Relaxed structures from a DFT study of I on C's site in B4C (Cm)

They can include metastable forms and reference structures, such as a clean host or a free molecule. Learned potentials proposed many of the starting structures, and made any amorphous part.

A periodic cell (B96C23I, charge +3), relaxed in r2SCAN with forces of up to 0.27 eV/Å left:
120
Lattice="-4.8622 0 8.8409 -8.7521 -5.594 -0.0004 8.7521 -5.594 0.0004" pbc="T T T"
B -4.323 -8.393 0.035
C -2.604 -8.406 0.005
B -0.004 -5.583 0
B -4.341 -2.774 0.011
B 0.949 -1.451 0.426
B 0.905 -9.72 0.454
B 0.864 -7.016 0.529
B -3.478 -6.948 0.546
B 5.27 -6.935 0.53
B -3.492 -4.221 0.536
B 5.27 -4.245 0.534
B 0.896 -4.146 0.504
B -0.548 -10.241 1.309
B -6.305 -6.486 1.265
B -6.314 -4.668 1.271
B 2.384 -4.69 1.349
B -1.977 -1.904 1.336
B -0.53 -0.951 1.302
B -1.983 -9.282 1.353
B -4.923 -7.482 1.407
B -1.984 -7.478 1.362
B 3.817 -7.461 1.433
B -0.571 -6.485 1.441
B 2.381 -6.489 1.352
B -0.566 -4.666 1.423
B -4.924 -3.679 1.415
B -1.99 -3.701 1.351
B 3.807 -3.707 1.43
B 1.02 -9.716 2.171
B 1.037 -1.456 2.152
B -3.44 -6.959 2.283
B 0.939 -7.009 2.277
B 5.335 -6.966 2.276
B -3.441 -4.22 2.276
B 0.939 -4.158 2.27
B 5.324 -4.208 2.28
B -8.561 -5.582 2.494
B -6.834 -5.583 2.671
B -2.572 -8.373 2.797
B 1.815 -5.585 2.795
B -2.571 -2.809 2.785
B -4.374 -8.38 2.9
B 0.022 -5.585 2.91
B -4.363 -2.793 2.898
C 1.052 -8.412 3.093
C -3.336 -5.589 3.111
C 5.456 -5.589 3.094
C 1.043 -2.755 3.092
B 4.093 -5.601 3.528
B -0.319 -2.882 3.521
B -0.297 -8.324 3.551
B -4.676 -5.595 3.609
C -1.636 -8.339 4.087
C -6.04 -5.593 4.078
C 2.771 -5.592 4.072
C -1.652 -2.853 4.092
C -5.117 -8.374 4.388
B 1.925 -8.378 4.424
B -2.456 -5.597 4.423
C -0.708 -5.596 4.4
C -5.1 -2.796 4.38
B 1.906 -2.815 4.432
I -9.037 -5.722 4.467
B 6.144 -5.582 4.47
B 2.802 -6.944 4.932
B -1.567 -4.203 4.942
B 2.822 -4.243 4.928
B -1.675 -9.56 5.049
B -1.573 -7 4.96
B -6.01 -6.95 4.965
B -5.964 -4.225 4.95
B -1.775 -1.622 5.043
B -4.456 -9.255 5.748
B -4.44 -3.705 5.749
B -4.474 -1.909 5.744
B -4.466 -7.462 5.761
B -0.057 -6.498 5.781
B -0.042 -4.726 5.766
B -3.061 -10.242 5.872
B 1.386 -7.444 5.864
B -3.026 -6.485 5.871
B -3.016 -4.677 5.859
B 1.402 -3.784 5.859
B -7.345 -3.61 5.937
B -3.124 -0.869 5.878
B -7.389 -7.633 5.982
B -8.821 -4.365 6.073
B -8.971 -7.352 6.428
B -5.889 -6.973 6.721
B -1.494 -7.001 6.707
B 2.902 -6.961 6.689
B -5.851 -4.214 6.709
B -1.483 -4.194 6.685
B 2.92 -4.241 6.683
B -1.573 -9.718 6.776
B -1.704 -1.348 6.774
B -4.975 -8.385 7.206
B -0.606 -5.594 7.232
B -4.944 -2.799 7.202
B -9.394 -5.572 7.282
B -6.722 -8.45 7.377
B -2.413 -5.585 7.354
B -11.202 -5.525 7.368
B -6.73 -2.765 7.364
C -1.147 -2.77 7.449
C -5.753 -5.592 7.532
C 3.053 -5.599 7.479
C -1.344 -8.348 7.563
B -2.554 -2.81 7.847
B -2.683 -8.312 8.037
B -7.088 -5.579 8.029
B 1.706 -5.592 7.963
C -3.896 -2.813 8.423
C -4.033 -8.354 8.478
C -8.431 -5.589 8.537
C 0.37 -5.586 8.498
C -11.877 -5.563 8.787
C -3.136 -5.584 8.828
B 3.918 -5.592 8.769
C -7.482 -2.783 8.828

A periodic cell (B96C23I, charge +1), relaxed in r2SCAN with forces of up to 0.16 eV/Å left:
120
Lattice="-4.8622 0 8.8409 -8.7521 -5.594 -0.0004 8.7521 -5.594 0.0004" pbc="T T T"
B -4.332 -8.395 0.037
C -2.613 -8.399 0.003
B -4.339 -2.772 0.004
B 0.928 -1.433 0.438
B 0.902 -9.71 0.451
B 0.87 -7.013 0.521
B -3.483 -6.943 0.542
B 5.272 -6.933 0.536
B -3.486 -4.217 0.531
B 5.27 -4.239 0.536
B 0.901 -4.141 0.497
B -0.549 -10.222 1.302
B -1.984 -9.271 1.348
B -6.319 -6.478 1.264
B 2.384 -6.491 1.347
B -6.32 -4.657 1.271
B 2.39 -4.693 1.34
B -1.974 -1.891 1.343
B -0.535 -0.923 1.321
B -4.929 -7.479 1.408
B -1.985 -7.473 1.36
B 3.822 -7.46 1.432
B -0.567 -6.482 1.435
B -0.558 -4.664 1.419
B -4.919 -3.675 1.411
B -1.983 -3.69 1.354
B 3.811 -3.707 1.434
B 1.024 -1.433 2.149
B 1.006 -9.707 2.17
B -3.44 -6.959 2.278
B 0.939 -7.008 2.275
B 5.339 -6.953 2.29
B -3.432 -4.21 2.273
B 0.951 -4.16 2.259
B 5.333 -4.211 2.278
B -8.609 -5.534 2.531
B -6.842 -5.575 2.657
B -2.567 -8.37 2.797
B 1.83 -5.587 2.788
B -2.559 -2.797 2.798
B -4.37 -8.384 2.901
B 0.03 -5.585 2.902
B -4.358 -2.788 2.896
C 1.029 -8.401 3.096
C -3.323 -5.585 3.104
C 5.478 -5.572 3.101
C 1.051 -2.765 3.075
B -0.303 -2.848 3.548
B -0.319 -8.402 3.6
B -4.662 -5.592 3.596
B 4.138 -5.612 3.59
C -1.66 -8.35 4.103
C -6.021 -5.598 4.068
C 2.785 -5.597 4.071
C -1.638 -2.849 4.106
C -5.111 -8.383 4.397
B 1.914 -8.382 4.422
B -2.449 -5.599 4.423
C -0.705 -5.601 4.396
C -5.104 -2.799 4.376
B 1.908 -2.822 4.431
B -2.533 -11.092 4.492
I -8.797 -5.898 4.503
B 2.797 -6.95 4.93
B -5.966 -4.225 4.947
B -1.566 -4.202 4.939
B 2.818 -4.248 4.937
B -1.745 -9.628 5.03
B -5.996 -6.964 4.961
B -1.57 -7.009 4.952
B -1.678 -1.618 5.115
B -4.442 -3.707 5.748
B -4.46 -1.908 5.724
B -4.467 -9.273 5.781
B -4.465 -7.477 5.762
B -0.059 -6.502 5.776
B -0.049 -4.73 5.763
B -3.097 -0.88 5.804
B -3.079 -10.227 5.941
B 1.383 -7.45 5.863
B -3.023 -6.496 5.865
B -3.016 -4.686 5.856
B 1.394 -3.789 5.863
B -7.377 -3.621 5.932
B -7.424 -7.651 6
B -8.85 -4.43 5.985
B -9.05 -7.361 6.421
B -1.568 -9.697 6.715
B -5.904 -6.977 6.709
B -1.494 -7.003 6.703
B 2.906 -6.963 6.678
B -5.86 -4.212 6.701
B -1.491 -4.192 6.683
B 2.906 -4.244 6.69
B -1.746 -1.338 6.857
B -4.992 -8.385 7.212
B -9.378 -5.607 7.248
B -0.612 -5.593 7.227
B -4.949 -2.794 7.193
B -2.414 -5.584 7.341
B -6.735 -8.453 7.378
B -11.228 -5.518 7.37
B -6.737 -2.765 7.352
C -5.76 -5.591 7.525
C 3.044 -5.605 7.483
C -1.172 -2.791 7.469
C -1.336 -8.349 7.555
B -2.579 -2.697 7.862
B -2.682 -8.322 7.994
B -7.103 -5.579 8.004
B 1.699 -5.594 7.966
C -3.919 -2.798 8.43
C -4.026 -8.347 8.466
C -8.433 -5.586 8.536
C 0.364 -5.583 8.497
B -4.84 -11.172 8.774
B -4.868 -5.58 8.837
C -3.132 -5.582 8.818
C -11.889 -5.545 8.788
C -7.479 -2.777 8.827

A periodic cell (B96C23I, charge -1), relaxed in r2SCAN with forces of up to 0.31 eV/Å left:
120
Lattice="-4.8622 0 8.8409 -8.7521 -5.594 -0.0004 8.7521 -5.594 0.0004" pbc="T T T"
B -4.35 -8.409 0.012
B 0.906 -9.742 0.439
B 0.907 -1.455 0.449
B 0.866 -7.012 0.507
B 5.258 -6.96 0.517
B -3.492 -4.256 0.533
B 0.855 -4.17 0.512
B 5.262 -4.242 0.534
B -3.482 -6.965 0.551
B -0.536 -10.26 1.322
B -6.323 -6.515 1.272
B 2.379 -6.482 1.328
B -6.32 -4.695 1.252
B 2.377 -4.689 1.338
B -1.99 -1.915 1.332
B -0.547 -0.951 1.312
B -1.982 -9.29 1.351
B -4.923 -7.505 1.416
B -1.984 -7.495 1.354
B 3.806 -7.478 1.41
B -0.576 -6.502 1.432
B -0.581 -4.693 1.428
B -4.927 -3.695 1.401
B -1.993 -3.712 1.354
B 3.811 -3.712 1.434
B 1.034 -9.722 2.143
B 1.015 -1.466 2.171
B -3.437 -6.979 2.282
B 0.954 -7.01 2.252
B 5.318 -6.973 2.26
B -3.438 -4.215 2.275
B 0.929 -4.175 2.268
B 5.327 -4.224 2.275
B -8.576 -5.642 2.536
B -6.85 -5.593 2.67
B -2.551 -8.376 2.797
B 1.828 -5.59 2.781
B -2.56 -2.797 2.793
B -4.362 -8.405 2.897
B 0.022 -5.602 2.894
B -4.363 -2.79 2.885
C 1.053 -8.369 3.038
C -3.32 -5.593 3.104
C 5.411 -5.608 3.052
C 1.032 -2.78 3.085
B -4.658 -5.599 3.586
B -0.309 -2.754 3.604
B -0.246 -8.607 3.703
B 4.13 -5.604 3.676
C -1.678 -8.325 4.12
C -6.014 -5.591 4.059
C 2.751 -5.593 4.095
C -1.644 -2.804 4.108
C -5.112 -8.393 4.386
B 1.92 -8.387 4.396
B -2.447 -5.578 4.424
C -0.704 -5.596 4.392
I -9.072 -5.059 4.405
C -5.093 -2.791 4.379
B 1.904 -2.801 4.419
B 6.086 -5.637 4.485
B -5.98 -6.959 4.942
B -1.582 -6.992 4.935
B 2.789 -6.957 4.94
B -5.92 -4.219 4.945
B -1.559 -4.169 4.944
B 2.773 -4.238 4.942
B -1.672 -1.486 5.036
B -2.017 -9.554 5.069
B -4.499 -9.283 5.771
B -4.459 -7.479 5.751
B -0.068 -6.501 5.767
B -0.062 -4.708 5.764
B -4.402 -3.685 5.753
B -4.459 -1.912 5.763
B -3.177 -10.344 5.882
B -7.401 -7.544 5.907
B 1.362 -7.486 5.854
B -3.02 -6.487 5.856
B -2.997 -4.675 5.853
B 1.354 -3.724 5.858
B -3.093 -0.952 5.895
B -8.849 -6.681 5.981
B -7.28 -3.668 5.971
B -8.383 -4.855 6.44
B -1.498 -7.014 6.691
B 2.88 -6.968 6.685
B -5.879 -6.945 6.694
B -10.174 -4.178 6.687
B -5.759 -4.217 6.698
B -1.489 -4.186 6.697
B 2.854 -4.212 6.69
B -1.592 -1.472 6.752
B -5.006 -8.372 7.2
B -0.623 -5.601 7.215
B -4.956 -2.792 7.198
B -6.781 -8.396 7.344
B -11.237 -5.617 7.327
B -2.423 -5.596 7.326
B -9.508 -5.664 7.386
B -6.72 -2.776 7.353
C -1.339 -8.391 7.519
C -5.797 -5.573 7.508
C 3.015 -5.593 7.482
B -7.297 -5.486 7.625
C -1.343 -2.854 7.555
B -2.683 -8.387 7.973
B 1.675 -5.593 7.972
B -2.683 -2.816 7.995
C -4.028 -8.367 8.457
C 0.345 -5.597 8.496
C -4.025 -2.817 8.475
C -8.455 -5.633 8.597
C -7.492 -8.388 8.831
C -11.886 -5.607 8.767
B -4.938 -5.6 8.827
C -3.155 -5.585 8.804
B 3.903 -5.599 8.77
B -9.217 -2.8 8.832
C -7.482 -2.813 8.82

A periodic cell (B96C23I, charge -3), relaxed in r2SCAN with forces of up to 0.64 eV/Å left:
120
Lattice="-4.8622 0 8.8409 -8.7521 -5.594 -0.0004 8.7521 -5.594 0.0004" pbc="T T T"
C -2.634 -8.384 0.002
B -4.349 -2.801 0.001
B 4.402 -2.834 0.035
B 0.904 -9.735 0.415
B 0.906 -1.453 0.434
B 0.865 -6.996 0.501
B 5.269 -6.967 0.517
B 5.266 -4.252 0.542
B 0.855 -4.163 0.506
B -3.492 -6.997 0.602
B -3.511 -4.278 0.553
B -6.313 -4.701 1.243
B -0.538 -10.258 1.253
B -1.979 -9.296 1.339
B -6.32 -6.51 1.259
B 2.384 -6.472 1.329
B 2.378 -4.684 1.343
B -1.983 -1.915 1.314
B -0.556 -0.939 1.259
B -4.93 -7.53 1.439
B -1.98 -7.506 1.375
B 3.817 -7.471 1.413
B -0.573 -6.496 1.437
B -0.576 -4.688 1.434
B -4.929 -3.687 1.41
B -1.992 -3.711 1.351
B 3.815 -3.73 1.449
B 1.037 -9.715 2.1
B 0.997 -1.44 2.154
B -3.435 -7.004 2.311
B 0.963 -6.999 2.25
B 5.336 -6.968 2.258
B -3.432 -4.212 2.281
B 0.932 -4.162 2.272
B 5.337 -4.244 2.284
B -8.641 -5.618 2.474
B -6.866 -5.588 2.647
B -2.54 -8.4 2.814
B 1.859 -5.577 2.789
B -2.55 -2.795 2.791
B -4.36 -8.421 2.916
B 0.037 -5.595 2.9
B -4.351 -2.776 2.885
C 1.055 -8.367 3.008
C 5.445 -5.619 3.039
C -3.307 -5.598 3.11
C 1.017 -2.757 3.084
B -0.266 -8.66 3.64
B -4.645 -5.597 3.588
B -0.317 -2.7 3.633
B 4.251 -5.599 3.833
C -6.006 -5.587 4.038
C -1.663 -8.346 4.136
C 2.801 -5.571 4.098
C -1.653 -2.808 4.119
C -5.117 -8.385 4.398
B 1.933 -8.376 4.362
B -2.438 -5.584 4.433
C -0.7 -5.595 4.396
I -8.905 -5.056 4.38
C -5.081 -2.773 4.366
B 1.895 -2.781 4.423
B 6.106 -5.62 4.494
B -1.582 -7.011 4.941
B -5.993 -6.939 4.946
B 2.8 -6.944 4.927
B -5.934 -4.215 4.935
B -1.559 -4.167 4.948
B 2.772 -4.222 4.948
B -1.652 -1.466 5.046
B -1.924 -9.631 5.053
B -4.411 -3.692 5.747
B -4.493 -9.261 5.786
B -4.473 -7.455 5.763
B 1.368 -7.48 5.833
B -0.064 -6.499 5.761
B -0.061 -4.704 5.765
B -4.454 -1.915 5.755
B -3.163 -10.33 5.883
B -7.416 -7.52 5.918
B -3.018 -6.484 5.862
B -2.995 -4.673 5.857
B 1.35 -3.706 5.858
B -7.288 -3.644 5.937
B -3.084 -0.964 5.886
B -8.866 -6.651 6.011
B -8.384 -4.707 6.569
B -1.49 -7.017 6.695
B 2.883 -6.964 6.666
B -5.909 -6.917 6.712
B -10.156 -4.186 6.71
B -5.775 -4.213 6.684
B -1.484 -4.187 6.703
B 2.851 -4.193 6.685
B -1.584 -1.478 6.772
B -5.015 -8.349 7.202
B -0.618 -5.602 7.213
B -4.964 -2.791 7.192
B -6.789 -8.379 7.35
B -11.233 -5.619 7.315
B -2.422 -5.592 7.326
B -6.716 -2.771 7.335
B -9.465 -5.675 7.414
C -1.335 -8.376 7.538
C 3.017 -5.584 7.452
C -5.875 -5.547 7.528
C -1.33 -2.874 7.58
B -7.415 -5.358 7.723
B -2.68 -8.4 7.965
B 1.685 -5.598 7.959
B -2.678 -2.775 7.967
C -4.026 -8.35 8.447
C 0.355 -5.603 8.493
C -4.022 -2.817 8.462
C -8.515 -5.69 8.7
C -11.884 -5.619 8.741
B 3.924 -5.586 8.722
B -4.968 -5.586 8.825
C -3.16 -5.577 8.801
C -7.477 -2.823 8.812

A periodic cell (B96C23I, charge -2, atomic moments summing to 0.7 μB), relaxed in r2SCAN with forces of up to 0.63 eV/Å left:
120
Lattice="-4.8622 0 8.8409 -8.7521 -5.594 -0.0004 8.7521 -5.594 0.0004" pbc="T T T"
B -4.349 -8.414 0.024
B 0.907 -9.738 0.424
B 0.909 -1.452 0.44
B 0.866 -7.002 0.505
B 5.263 -6.96 0.52
B -3.499 -4.264 0.549
B 0.856 -4.166 0.511
B 5.266 -4.244 0.54
B -3.486 -6.977 0.582
B -6.313 -4.697 1.245
B -0.533 -10.257 1.284
B -1.977 -9.29 1.346
B -6.318 -6.511 1.262
B 2.382 -6.476 1.331
B 2.379 -4.686 1.342
B -1.985 -1.913 1.323
B -0.549 -0.942 1.282
B -4.925 -7.516 1.428
B -1.981 -7.498 1.367
B 3.813 -7.472 1.414
B -0.574 -6.497 1.437
B -0.578 -4.689 1.433
B -4.926 -3.688 1.407
B -1.99 -3.709 1.356
B 3.814 -3.719 1.442
B 1.043 -9.716 2.117
B 1.01 -1.451 2.161
B -3.435 -6.99 2.299
B 0.959 -7.005 2.253
B 5.328 -6.968 2.262
B -3.433 -4.21 2.281
B 0.934 -4.168 2.271
B 5.334 -4.231 2.282
B -8.604 -5.627 2.496
B -6.855 -5.59 2.653
B -2.544 -8.385 2.809
B 1.846 -5.583 2.787
B -2.553 -2.792 2.794
B -4.361 -8.41 2.907
B 0.032 -5.597 2.899
B -4.357 -2.782 2.887
C 1.054 -8.369 3.021
C 5.43 -5.61 3.047
C -3.313 -5.593 3.11
C 1.029 -2.766 3.083
B -4.654 -5.595 3.584
B -0.309 -2.73 3.614
B -0.266 -8.638 3.657
B 4.193 -5.599 3.76
C -6.012 -5.586 4.046
C -1.672 -8.329 4.135
C 2.776 -5.58 4.099
C -1.643 -2.8 4.115
C -5.112 -8.387 4.393
B 1.922 -8.379 4.381
B -2.442 -5.577 4.431
C -0.701 -5.593 4.396
I -8.998 -5.051 4.385
C -5.088 -2.781 4.375
B 1.901 -2.787 4.421
B 6.098 -5.626 4.493
B -1.583 -6.998 4.941
B -5.985 -6.946 4.944
B 2.794 -6.95 4.935
B -5.927 -4.214 4.941
B -1.557 -4.164 4.948
B 2.773 -4.227 4.947
B -1.661 -1.469 5.042
B -1.964 -9.591 5.066
B -4.494 -9.269 5.779
B -4.464 -7.464 5.758
B 1.364 -7.481 5.846
B -0.066 -6.497 5.766
B -0.06 -4.702 5.767
B -4.407 -3.685 5.751
B -4.455 -1.911 5.762
B -3.167 -10.333 5.884
B -7.407 -7.528 5.914
B -3.018 -6.481 5.861
B -2.995 -4.67 5.856
B 1.353 -3.711 5.86
B -3.088 -0.953 5.892
B -8.849 -6.65 5.997
B -7.286 -3.656 5.959
B -8.38 -4.797 6.5
B -1.493 -7.012 6.695
B 2.881 -6.964 6.676
B -5.892 -6.928 6.703
B -10.153 -4.18 6.698
B -5.766 -4.213 6.694
B -1.485 -4.182 6.701
B 2.854 -4.199 6.688
B -1.576 -1.469 6.759
B -5.009 -8.357 7.201
B -0.618 -5.598 7.216
B -4.958 -2.79 7.195
B -6.783 -8.384 7.348
B -11.232 -5.618 7.32
B -2.421 -5.59 7.328
B -6.716 -2.77 7.345
B -9.487 -5.664 7.41
C -1.336 -8.383 7.53
C -5.835 -5.558 7.519
C 3.017 -5.586 7.466
C -1.337 -2.857 7.568
B -7.357 -5.428 7.675
B -2.681 -8.388 7.969
B 1.682 -5.592 7.969
B -2.679 -2.802 7.989
C -4.026 -8.355 8.452
C 0.351 -5.597 8.497
C -4.023 -2.816 8.469
C -8.483 -5.659 8.657
B 3.916 -5.59 8.743
C -7.494 -8.382 8.838
C -11.882 -5.613 8.751
B -4.952 -5.592 8.827
C -3.156 -5.58 8.803
B -9.213 -2.798 8.838
C -7.479 -2.817 8.818

A periodic cell (B96C23I, atomic moments summing to 0.6 μB), relaxed in r2SCAN with forces of up to 0.13 eV/Å left:
120
Lattice="-4.8622 0 8.8409 -8.7521 -5.594 -0.0004 8.7521 -5.594 0.0004" pbc="T T T"
B -4.315 -8.398 0.034
C -2.593 -8.398 0.018
B -4.341 -2.776 0.004
B 0.941 -1.453 0.421
B 0.902 -9.718 0.455
B 0.877 -7.014 0.523
B -3.47 -6.944 0.542
B 5.274 -6.937 0.534
B -3.485 -4.22 0.531
B 5.281 -4.236 0.541
B 0.907 -4.133 0.491
B -0.543 -10.233 1.31
B -6.313 -6.485 1.254
B -6.321 -4.663 1.271
B 2.395 -4.69 1.339
B -1.97 -1.897 1.338
B -0.524 -0.934 1.317
B -1.973 -9.272 1.357
B -4.92 -7.479 1.403
B -1.973 -7.474 1.367
B 3.825 -7.463 1.429
B -0.558 -6.483 1.438
B 2.389 -6.491 1.351
B -0.55 -4.668 1.421
B -4.919 -3.678 1.411
B -1.979 -3.695 1.354
B 3.817 -3.703 1.431
B 1.031 -1.443 2.139
B 1.003 -9.719 2.176
B -3.434 -6.959 2.279
B 0.943 -7.011 2.279
B 5.343 -6.952 2.284
B -3.429 -4.208 2.275
B 0.957 -4.163 2.257
B 5.336 -4.21 2.277
B -8.61 -5.55 2.542
B -6.84 -5.584 2.654
B -2.562 -8.369 2.802
B 1.842 -5.586 2.79
B -2.553 -2.796 2.796
B -4.366 -8.383 2.898
B 0.036 -5.584 2.903
B -4.356 -2.784 2.895
C 1.019 -8.405 3.096
C -3.316 -5.582 3.107
C 5.473 -5.572 3.079
C 1.052 -2.774 3.074
B -0.323 -8.421 3.629
B -4.655 -5.594 3.593
B 4.165 -5.605 3.641
B -0.3 -2.805 3.57
C -1.671 -8.34 4.111
C -6.013 -5.599 4.063
C 2.791 -5.593 4.08
C -1.642 -2.834 4.115
C -5.109 -8.378 4.399
B 1.908 -8.382 4.419
B -2.446 -5.588 4.43
C -0.703 -5.593 4.398
C -5.109 -2.794 4.376
B 1.91 -2.821 4.433
B -2.564 -11.091 4.496
I -8.775 -5.939 4.517
B 2.781 -6.947 4.933
B -5.972 -4.223 4.943
B -1.56 -4.19 4.945
B 2.816 -4.243 4.943
B -1.73 -9.635 5.026
B -5.993 -6.962 4.963
B -1.576 -7.004 4.956
B -1.729 -1.584 5.104
B -4.451 -3.697 5.748
B -4.485 -1.899 5.729
B -4.466 -9.258 5.783
B -4.466 -7.467 5.767
B -0.065 -6.498 5.776
B -0.049 -4.724 5.766
B -3.148 -0.846 5.811
B -3.089 -10.21 5.916
B 1.37 -7.452 5.86
B -3.022 -6.486 5.873
B -3.014 -4.668 5.865
B -8.866 -4.427 5.949
B 1.394 -3.782 5.868
B -7.391 -3.622 5.92
B -7.433 -7.647 6.009
B -9.057 -7.325 6.471
B -1.574 -9.726 6.724
B -5.908 -6.973 6.713
B -1.495 -7.003 6.706
B 2.889 -6.964 6.68
B -5.868 -4.21 6.697
B -1.481 -4.179 6.697
B 2.909 -4.239 6.692
B -1.824 -1.397 6.84
B -4.991 -8.38 7.216
B -9.38 -5.637 7.23
B -0.612 -5.592 7.23
B -4.964 -2.794 7.2
B -2.409 -5.58 7.348
B -6.75 -2.768 7.346
B -6.73 -8.45 7.384
B -11.237 -5.518 7.351
C -5.761 -5.588 7.528
C 3.042 -5.602 7.485
C -1.117 -2.795 7.484
C -1.333 -8.358 7.55
B -2.593 -2.697 7.707
B -2.678 -8.346 7.989
B -7.106 -5.577 8.006
B 1.7 -5.592 7.97
C -3.908 -2.815 8.41
C -4.021 -8.351 8.47
C -8.437 -5.584 8.532
C 0.367 -5.584 8.501
B -4.863 -5.579 8.84
C -3.127 -5.582 8.822
B 3.918 -5.587 8.775
C -11.887 -5.55 8.779
C -7.481 -2.783 8.825

A periodic cell (B96C23I, charge +2, atomic moments summing to 0.7 μB), relaxed in r2SCAN with forces of up to 0.21 eV/Å left:
120
Lattice="-4.8622 0 8.8409 -8.7521 -5.594 -0.0004 8.7521 -5.594 0.0004" pbc="T T T"
B -4.324 -8.395 0.037
C -2.606 -8.404 0.004
B -4.338 -2.772 0.01
B 0.944 -1.443 0.431
B 0.907 -9.716 0.451
B 0.868 -7.015 0.524
B -3.478 -6.946 0.545
B 5.273 -6.934 0.534
B -3.487 -4.219 0.534
B 5.273 -4.244 0.536
B 0.9 -4.144 0.501
B -0.544 -10.231 1.304
B -6.309 -6.483 1.264
B 2.384 -6.49 1.349
B -6.314 -4.662 1.271
B 2.388 -4.692 1.345
B -1.973 -1.898 1.34
B -0.528 -0.938 1.31
B -1.981 -9.278 1.351
B -4.924 -7.482 1.408
B -1.982 -7.476 1.363
B 3.822 -7.459 1.434
B -0.568 -6.484 1.438
B -0.56 -4.665 1.421
B -4.919 -3.677 1.414
B -1.985 -3.696 1.353
B 3.812 -3.709 1.433
B 1.032 -1.444 2.15
B 1.017 -9.71 2.168
B -3.438 -6.96 2.281
B 0.941 -7.008 2.275
B 5.34 -6.96 2.285
B -3.435 -4.216 2.275
B 0.945 -4.159 2.265
B 5.332 -4.211 2.281
B -8.58 -5.557 2.508
B -6.837 -5.579 2.663
B -2.567 -8.373 2.798
B 1.824 -5.586 2.79
B -2.564 -2.805 2.793
B -4.37 -8.383 2.901
B 0.027 -5.585 2.906
B -4.358 -2.791 2.898
C 1.043 -8.405 3.093
C -3.332 -5.588 3.109
C 5.479 -5.582 3.106
C 1.046 -2.759 3.084
B -0.311 -2.865 3.537
B -0.305 -8.366 3.577
B -4.673 -5.595 3.606
B 4.122 -5.607 3.555
C -1.646 -8.348 4.095
C -6.035 -5.595 4.075
C 2.784 -5.595 4.067
C -1.646 -2.855 4.1
C -5.114 -8.378 4.391
B 1.921 -8.379 4.423
B -2.452 -5.601 4.423
C -0.706 -5.601 4.398
C -5.101 -2.798 4.379
B 1.907 -2.819 4.432
I -8.924 -5.804 4.489
B 6.205 -5.546 4.482
B 2.803 -6.946 4.93
B -5.965 -4.224 4.949
B -1.565 -4.206 4.94
B 2.824 -4.247 4.93
B -6.008 -6.957 4.965
B -1.569 -7.007 4.956
B -1.708 -9.585 5.053
B -1.732 -1.636 5.093
B -4.44 -3.706 5.748
B -4.466 -1.908 5.734
B -4.457 -9.266 5.759
B -4.465 -7.47 5.761
B -0.056 -6.501 5.779
B -0.044 -4.73 5.764
B -3.103 -0.886 5.847
B -3.058 -10.234 5.903
B 1.387 -7.446 5.864
B -3.023 -6.492 5.868
B -3.015 -4.683 5.857
B 1.402 -3.79 5.86
B -7.359 -3.612 5.935
B -7.405 -7.645 5.99
B -8.833 -4.392 6.03
B -9.009 -7.367 6.418
B -5.895 -6.977 6.715
B -1.492 -7.003 6.706
B 2.906 -6.962 6.682
B -5.854 -4.213 6.705
B -1.487 -4.195 6.684
B 2.917 -4.245 6.683
B -1.571 -9.707 6.753
B -1.722 -1.344 6.817
B -4.98 -8.387 7.207
B -0.608 -5.594 7.23
B -4.945 -2.797 7.197
B -9.376 -5.594 7.261
B -2.413 -5.586 7.347
B -6.726 -8.453 7.376
B -11.205 -5.523 7.37
B -6.731 -2.764 7.359
C -5.754 -5.593 7.527
C 3.053 -5.602 7.48
C -1.156 -2.78 7.461
C -1.34 -8.347 7.562
B -2.563 -2.772 7.85
B -2.681 -8.315 8.019
B -7.092 -5.58 8.016
B 1.706 -5.594 7.963
C -3.905 -2.807 8.425
C -4.029 -8.351 8.471
C -8.428 -5.588 8.538
C 0.371 -5.585 8.497
B -4.832 -11.18 8.77
C -11.877 -5.556 8.787
B -4.866 -5.582 8.839
C -3.133 -5.583 8.823
C -7.479 -2.78 8.828
